Computed values

Task: estimate the DFT-HSE06 result for the complex formed by a nitrogen vacancy defect and boron replacing aluminum (Vac(N)–B(Al)) in wurtzite aluminium nitride (charge +2, spin 1/2, about Cs symmetry, nucleus: Al with 3 N at 1.82 to 1.83 Å, 3.45 Å from the atom with the most spin).
Answer: quadrupole coupling eQVzz/h of ²⁷Al 27.8 MHz, field-gradient asymmetry η 0.02, net spin on the atom (in its Voronoi cell) 0.137 electrons, net s spin on the atom (in its PAW sphere) 0.001 electrons, net p spin on the atom (in its PAW sphere) 0.014 electrons and net d spin on the atom (in its PAW sphere) 0.006 electrons